Calculated properties

Task: estimate the DD-PBE0 on HSE06 geometries result for Ge on Si's site next to vanadium (V, which isn't a vacancy) on Si's site in 4H-SiC in P63mc (4H polytype, charge 0, spin 1/2, on the hexagonal site of Si and the quasi-cubic site of Si, about Cs symmetry, nucleus: Si with 4 C at 1.86 to 1.89 Å, 3.09 Å from the atom with the most spin, mean of 2 alike).
Answer: net spin within the atom's Voronoi cell 0.007 electrons

Q: What does r2SCAN on HSE06 geometries give for an aluminum–hydrogen defect pair (Al_Hf–H_i) in ferroelectric orthorhombic HfO2 (charge -1, spin 1/2, about C1 symmetry, nucleus: Hf with 7 O at 2.05 to 2.44 Å, with the most spin) (remark: this charge is never the stable one; the electron may be partly the host's own)?
A: The net spin within the atom's Voronoi cell is 0.274 electrons.